At the r2SCAN+rVV10 level, a 3-atom In cluster on bare GaN(10-10) (lowest form found, unreacted with the surface) (remark: this method missed its lab check) shows an energy released per atom when isolated adatoms aggregate into the cluster (positive if exothermic) of 0.25 eV, an energy to remove one atom from the cluster as an isolated adatom of 0.58 eV and a binding energy per atom relative to free atoms (positive = bound) of 2.57 eV.

According to PBEsol + Boltzmann transport with a constant relaxation time, bcc rubidium (r2SCAN structure) (remark: the same calculation in r2SCAN missed its lab check on Hall coefficients for a constant mean free path) has a low-field Hall coefficient R_0 at T = 295 K of -5.88 ×10⁻¹⁰ m³/C.

According to PBEsol on r2SCAN geometries, an Ru atom dissolved interstitially in amorphous GeSe2 (charge +2, Fermi level at mid-gap, mean over cells' lowest sites) (remark: not checked against measurements; a learned potential made the glass; the guest binds to a flaw of the glass in some cells) has a solution energy with respect to elemental bulk Ru of 0.57 eV and a dissolution energy with respect to a free Ru atom of -7.19 eV.

At the GGA-PBEsol level, monolayer SnSe in the SnS structure (at -1% biaxial strain, in a form with no polar shift, on the polar form's lattice) (remark: not checked against measurements; it has no polar well) shows a total energy with respect to the polar structure of 0.00 meV per 4-atom cell.

At the r2SCAN-D4//ωB97X-D3(BJ) level, the gas-phase dissociative electron attachment e⁻ + InMe(iPr) → In(iPr) + CH3⁻ (remark: not checked against measurements) shows an E_th (thermochemical, 0 K) of 1.29 eV.

At the optB88-vdW//r2SCAN+rVV10 level, the reaction Mo(CO)6 → Mo(CO)5* + CO* at a full inhibitor layer of methanesulfonic acid (bound by MeSO3H → CH3SO3* + ½ H2; 5.9 per nm²), less one molecule per cell, on bare (110) face of molybdenum (1.54 nm² cell) (remark: not checked against measurements; an unconfirmed saddle; the reference layer relaxed to a lower form) shows a transition-state energy relative to the separated reactants of 0.44 eV, an activation barrier relative to the adsorbed state of 1.05 eV and a ΔE‡ shift of the TS level by the inhibitor (inhibited − uninhibited, best site on each) of 4.76 eV.

According to ωB97M-V//r2SCAN+rVV10, the reaction [C8H17O3P]H* + Ru(EtCp)2 → [C8H17O3P]Ru(EtCp)* + EtCpH (Ru(EtCp)2 = bis(ethylcyclopentadienyl)ruthenium) at a full inhibitor layer of octylphosphonic acid (bound by OctPO3H2 + OH* → PC8H18O3* + H2O; 0.7 per nm²) on methyl-terminated amorphous SiO2 with residual OH (2.8 Si-CH3 and 1.4 OH per nm²), a model of SiOCH (1.45 nm² cell) (remark: not checked against measurements; one patch of a glass that a learned potential made; the slab may have a lower form) has an energy of the adsorbed products relative to the separated reactants of 0.36 eV.

According to PBE0-D3(BJ)//ωB97X-D3(BJ), electron-impact ion-pair formation from gas-phase CoH2Cl giving rearranged CoH2⁺ and Cl⁻ (remark: not checked against measurements; a ground state's spin is unsure; a species has a lower, rearranged form) has an E_th (thermochemical, 0 K) of 6.03 eV.

According to RPBE at r2SCAN's lattice, H at an interstitial site next to H at an interstitial site in w-aluminum nitride (charge 0, C3v symmetry, local vibrational mode: the 3rd highest of 3, mainly a rattling of the whole H2 molecule) has a harmonic wavenumber ν̃ of 956 cm^-1.

At the collision-limit rate theory on ωB97M-V//ωB97X-D3(BJ) level, the vapor-phase ligand metathesis of Ta(CH3)3Cl2 with BH3 giving TaH(CH3)3Cl and BH2Cl (remark: not checked against measurements; no saddle was found, and the real rate may be far lower) shows a log₁₀ of an upper limit to the reaction efficiency per collision at 100 °C in the high-pressure limit of -10.2, a log₁₀ of an upper limit to the reaction efficiency per collision at 200 °C in the high-pressure limit of -7.8, a log₁₀ of an upper limit to the reaction efficiency per collision at 300 °C in the high-pressure limit of -6.1 and a log₁₀ of an upper limit to the reaction efficiency per collision at 400 °C in the high-pressure limit of -5.0.

At the r2SCAN-D4/SMD//B3LYP-D4 with no outer waters and a literature proton hydration energy level, H⁺ dissociation from C3H8NO2S⁺ (the conjugate acid of C3H7NO2S) in aqueous medium (ligand, in any protonation state: L-cysteinate) (remark: the same calculation in ωB97M-V/SMD missed its lab check; the method's mean absolute error on like measurements is 3.4 log units) shows a negative base-10 logarithm of the acid dissociation constant at 25 °C of 0.8.

According to r2SCAN+rVV10, layered hexagonal (held flat) Al0.67Sc0.33N with Ca on 2.08% of the cation sites and Hf on 2.08% of the cation sites (stress-free, one quasi-random Al30Sc16HfCaN48 cell) (remark: not checked against measurements) has a ΔE relative to wurtzite of 69.5 meV per formula unit.

According to RPBE//r2SCAN+rVV10, the reaction SiH2CH3* → SiH(CH3)* + H* (decomposition of an adsorbed fragment; the group's H moves to a surface Ge atom that is three or more bonds from its site, and its Si atom bonds to a surface Ge atom that is two bonds from its site) at the two atoms of one dimer (Ge-SiH2CH3 and Ge-H) on otherwise clean Si(001)-2×1, with its top layer of Ge (2.36 nm² cell) (remark: not checked against measurements) has a best-site reaction energy to the product, among the sites sampled of 0.02 eV.

According to scalar-relativistic r2SCAN, the isolated neutral Be–Sr diatomic system (lowest electronic state found) has an energy spacing of the two most stable electronic configurations identified at an interatomic distance of 1.6 Å of 0.57 eV, an energy spacing of the two most stable electronic configurations identified at an interatomic distance of 1.8 Å of 0.57 eV, an energy spacing of the two most stable electronic configurations identified at an interatomic distance of 2 Å of 0.59 eV, an energy spacing of the two most stable electronic configurations identified at an interatomic distance of 2.2 Å of 0.03 eV, an energy spacing of the two most stable electronic configurations identified at an interatomic distance of 2.4 Å of 0.41 eV and an energy spacing of the two most stable electronic configurations identified at an interatomic distance of 2.6 Å of 0.27 eV.

According to PBE0-D3(BJ)//ωB97X-D3(BJ), the gas-phase reaction HfCpCl3 + Si(OSiH3)3 → HfCpCl2 + SiCl(OSiH3)3 (second reactant: a molecular model of an E′ centre, which is a threefold Si with an unpaired electron; surface modeled: silica) (remark: not checked against measurements; strong spin-orbit coupling is left out) has an enthalpy of activation at 298 K (doublet pathway, from separated reactants) of -4.6 kJ/mol.

According to RPBE//rev-vdW-DF2, an adlayer of atomic Si on Ni/Si-terminated NiSi(010) (axes b < a < c) (1.16 nm² cell) (remark: not checked against measurements) has an E_f per adsorbate at 0.9 nm⁻² (average, referenced to SiH4(g) and H2(g)) of -0.27 eV, an E_f per adsorbate at 3.5 nm⁻² (average, referenced to SiH4(g) and H2(g)) of -0.21 eV, an E_f per adsorbate at 6.9 nm⁻² (average, referenced to SiH4(g) and H2(g)) of -0.22 eV and an E_f per adsorbate at 13.9 nm⁻² (average, referenced to SiH4(g) and H2(g)) of -0.09 eV.